First-principles data

Q: What does r²SCAN+D3(BJ)-ATM give for HfTa2O7 (Pa-3)?
A: The ε_∞ (isotropic average) is 3.083, the directionally averaged long-wavelength refractive index is 1.756 and the optical anisotropy Δn (n_e − n_o) is 0.000.

Q: What does GGA-PBEsol give for Cs2RbRhCl6 (#225)?
A: The ε_∞ (isotropic average) is 3.173, the directionally averaged long-wavelength refractive index is 1.781 and the optical anisotropy Δn (n_e − n_o) is 0.000.

Q: What does r²SCAN give for W2O2I3Br5 (#1) (remark: doubtful)?
A: The ε_∞ (isotropic average) is 9.120 and the directionally averaged long-wavelength refractive index is 3.020.

Task: estimate the GGA-PBEsol result for RbNa2P (#225) (remark: doubtful).
Answer: ε_∞ (isotropic average) 7.512 and directionally averaged long-wavelength refractive index 2.741

Q: What does GGA-PBEsol give for Sr3CaTa2O9 (#164)?
A: The ε_∞ (isotropic average) is 4.295, the directionally averaged long-wavelength refractive index is 2.072 and the optical anisotropy Δn (n_e − n_o) is -0.065.

Task: estimate the GGA-PBEsol result for Ga2Al3As5 (#8) (remark: doubtful).
Answer: ε_∞ (isotropic average) 10.98 and directionally averaged long-wavelength refractive index 3.313

In experiments on unstrained Bi2O3 (P21/c), the refractive index is 2.45 (at 589 nm).
Task: estimate the r²SCAN+D3(BJ) result for epsilon-Bi2O3 (#56) ((100)-plane biaxial strain: -3%).
Answer: ε_∞ (isotropic average) 5.200 and directionally averaged long-wavelength refractive index 2.280

Q: What does GGA-PBEsol give for Hf3N4 (Fd-3m) (remark: doubtful)?
A: The ε_∞ (isotropic average) is 9.500 and the directionally averaged long-wavelength refractive index is 3.082.

Q: What does GGA-PBEsol give for BaSrBi2S5 (#8)?
A: The ε_∞ (isotropic average) is 9.723 and the directionally averaged long-wavelength refractive index is 3.118.

Task: estimate the AK13 result for RaPbSe2 (R-3m).
Answer: ε_∞ (isotropic average) 6.466 and directionally averaged long-wavelength refractive index 2.543

Task: estimate the r²SCAN result for Li2AgAuTiS4 (#23).
Answer: ε_∞ (isotropic average) 5.681 and directionally averaged long-wavelength refractive index 2.384

Task: estimate the GGA-PBEsol result for CsNaAsH (#156) (remark: doubtful).
Answer: ε_∞ (isotropic average) 5.353 and directionally averaged long-wavelength refractive index 2.314

Task: estimate the r²SCAN result for Rb2PbCl6 (#225).
Answer: ε_∞ (isotropic average) 3.028, directionally averaged long-wavelength refractive index 1.740 and optical anisotropy Δn (n_e − n_o) 0.000

Q: What does r²SCAN give for AlInSSe2 (#9)?
A: The ε_∞ (isotropic average) is 5.518 and the directionally averaged long-wavelength refractive index is 2.349.

Q: What does SOGGA give for InAl3P2As2 (R3m) (at 2 GPa)?
A: The ε_∞ (isotropic average) is 9.589, the directionally averaged long-wavelength refractive index is 3.097 and the optical anisotropy Δn (n_e − n_o) is 0.022.

Q: What does GGA-PBEsol give for K2PdSe2 (#71) (remark: doubtful)?
A: The ε_∞ (isotropic average) is 6.679 and the directionally averaged long-wavelength refractive index is 2.584.